MACE-MPA-0 (machine-learned potential) predicts that hcp Ni (-3% biaxial strain in the (10-10) plane, other dimensions held) has a lowest ω_opt(Γ) (< 0 if imaginary) of 150.2 cm⁻¹.
PET-MAD-S 1.6 (machine-learned potential) gives Nb4N3 (No. 65) a lowest ω_opt(Γ) (< 0 if imaginary) of 137.9 cm⁻¹.
PET-OMat-S (machine-learned potential) gives Pb5CdSn2Se8 (Cm) a lowest ω_opt(Γ) (< 0 if imaginary) of 23.44 cm⁻¹.
PBEsol gives NaBa3Ta2O9 (P-3m1) a lowest ω_opt(Γ) (< 0 if imaginary) of 49.44 cm⁻¹.
MACE-MPA-0 (machine-learned potential) predicts that Ta3Zn2O8 (No. 12) has a lowest ω_opt(Γ) (< 0 if imaginary) of 54.29 cm⁻¹.
SevenNet-l3i5 (machine-learned potential) gives InKF3 (No. 148) a lowest ω_opt(Γ) (< 0 if imaginary) of 54.54 cm⁻¹.
PET-OMat-S+D3(BJ) (machine-learned potential) predicts that C6H11F6N2P (No. 14) has a lowest ω_opt(Γ) (< 0 if imaginary) of 36.59 cm⁻¹.
WC predicts that AgNa2F3 (No. 164) has a lowest ω_opt(Γ) (< 0 if imaginary) of 74.64 cm⁻¹.
rVV10 predicts that CS2 (P42/mnm) has a lowest ω_opt(Γ) (< 0 if imaginary) of 60.05 cm⁻¹.
PBEsol gives In2Sc2YN5 (No. 139) a lowest ω_opt(Γ) (< 0 if imaginary) of 94.19 cm⁻¹.
rVV10 predicts that C2H3N (No. 14) has a lowest ω_opt(Γ) (< 0 if imaginary) of 79.55 cm⁻¹.
rVV10 gives Ti5Se6Te4 (No. 164) a lowest ω_opt(Γ) (< 0 if imaginary) of 14.47 cm⁻¹.
MACE-MPA-0 (machine-learned potential) predicts that SnSc2O (No. 194) has a lowest ω_opt(Γ) (< 0 if imaginary) of 58.03 cm⁻¹.
PET-OMat-S (machine-learned potential) gives β-USi2 (No. 191) (+1% biaxial strain in the (10-10) plane) a lowest ω_opt(Γ) (< 0 if imaginary) of 155.3 cm⁻¹.
PBEsol predicts that Fe2CrScC (No. 123) has a lowest ω_opt(Γ) (< 0 if imaginary) of 157.2 cm⁻¹.
PET-OMat-S (machine-learned potential) predicts that Al2In6Sb3As5 (No. 160) has a lowest ω_opt(Γ) (< 0 if imaginary) of 20.89 cm⁻¹.
SevenNet-l3i5 (machine-learned potential) predicts that AlAg6Mg (No. 123) has a lowest ω_opt(Γ) (< 0 if imaginary) of 41.54 cm⁻¹.
rVV10 gives AsSCl (No. 2) a lowest ω_opt(Γ) (< 0 if imaginary) of 75.13 cm⁻¹.
PBEsol predicts that CsPH (No. 12) has a lowest ω_opt(Γ) (< 0 if imaginary) of 50.71 cm⁻¹.
SevenNet-0 (machine-learned potential) predicts that Nb2Y2SiO9 (No. 12) has a lowest ω_opt(Γ) (< 0 if imaginary) of 52.82 cm⁻¹.
PET-MAD-S 1.6 (machine-learned potential) predicts that KCsAs3 (No. 69) has a lowest ω_opt(Γ) (< 0 if imaginary) of -35.80 cm⁻¹.
PET-MAD-S 1.6 (machine-learned potential) predicts that ZnSn3Se4 (No. 166) has a lowest ω_opt(Γ) (< 0 if imaginary) of -60.59 cm⁻¹.
PET-OMat-S (machine-learned potential) gives ScKTe4 (No. 125) a lowest ω_opt(Γ) (< 0 if imaginary) of 45.16 cm⁻¹.
PBEsol gives ZrPt2Ni (I4/mmm) a lowest ω_opt(Γ) (< 0 if imaginary) of 111.3 cm⁻¹.
r2SCAN+D3(BJ) gives C3H6NSb (C2/c) (at 4 GPa) a lowest ω_opt(Γ) (< 0 if imaginary) of 39.25 cm⁻¹.
PBEsol gives Ag4Cu4Ni (No. 139) a lowest ω_opt(Γ) (< 0 if imaginary) of 89.12 cm⁻¹.
SevenNet-0 (machine-learned potential) gives AgK2Cl (No. 63) (remark: doubtful: it relaxed to a cell whose proportions differ from the given one's by over 8%) a lowest ω_opt(Γ) (< 0 if imaginary) of 34.80 cm⁻¹.
r2SCAN gives Co2Ir3 (No. 65) (remark: doubtful) a lowest ω_opt(Γ) (< 0 if imaginary) of 108.0 cm⁻¹.
MACE-MPA-0 (machine-learned potential) gives SnZrHfO6 (No. 156) a lowest ω_opt(Γ) (< 0 if imaginary) of 96.10 cm⁻¹.
CHGNet 0.3.0 (machine-learned potential) predicts that AuNiO2 (C2/c) has a lowest ω_opt(Γ) (< 0 if imaginary) of -301.7 cm⁻¹.
PBEsol gives Li9BiSb2 (Immm) (-1.5% biaxial strain in the (001) plane) a lowest ω_opt(Γ) (< 0 if imaginary) of 47.44 cm⁻¹.
r2SCAN gives UCs2O2Cl4 (No. 12) (+4.5% biaxial strain in the (010) plane, other dimensions held) a lowest ω_opt(Γ) (< 0 if imaginary) of 24.59 cm⁻¹, an average electronic part of the relative permittivity of 2.590 and a mean long-wavelength refractive index of 1.609. Experimentally, unstrained UCs2O2Cl4 (C2/m) has a refractive index of 1.687 (at 589 nm, greatest principal value).